PbPt₂Si₂ (P6₃/mmc, hexagonal)
functional: hybrid DFT (HSE06)
mean atomic volume: 18 Å³/atom

GaNaSe₂ (Ibam, orthorhombic)
functional: HSE06+D3
computed energy band gap: 2.7 eV